We ran PBEsol on V substituting for In (site 2 of 2) in InSb-IV in Cmcm (1 in 12) and found that its lattice constant a is 5.986 Å, its lattice constant b is 6.144 Å, its lattice constant c is 17.31 Å, its mean distance from the doped site to its 8 nearest neighbours is 3.052 Å and its change in volume per atom is -2.624 %. We ran HSE06 on ordered Cs0.5K0.5ZnAs in P-3m1 and found that its lattice constant a is 4.260 Å, its lattice constant c is 11.08 Å, its density is 4.317 g/cm³, its mean distance to the nearest neighbour is 2.872 Å and its shortest distance between two atoms is 2.460 Å.